DFT results

1. H_i near the a-HfO₂/a-In₃GaZn₂O₈ interface, interface 2, depth 5.6 Å into a-HfO₂, CN(Hf) = 1 and CN(O) = 1 for charge +1, CN(Hf) = 2 for charge -1: HSE06 hybrid DFT (remark: one site in one model) net spin moment (charge state -1) 0.00 μB, length of the H atom's shortest bond, to Hf (charge state -1) 1.987 Å, intrinsic atomic orbital (IAO) charge of the H atom (charge state -1) -0.29 e
2. hydroxylated α-cristobalite SiO₂(101) (single silanols, 4.9 OH/nm²), O atom (in a molecule with no bond to the surface; bonded to C; accepting 2 H bonds from O) of intact adsorbed HCOOH, 0.61 nm⁻² coverage: r²SCAN ΔSCF on r²SCAN+rVV10 geometries (remark: its lab check passed, but had no case like this) core-level O 1s binding energy (from the vacuum level of the adsorbate-free surface, calibrated to one measured line) 538.73 eV, core-level O 1s binding-energy shift (relative to the substrate's own line) 0.76 eV, initial-state part of the O 1s shift (relative to the substrate's own line) 0.44 eV, final-state (screening) part of the O 1s shift (relative to the substrate's own line) 0.32 eV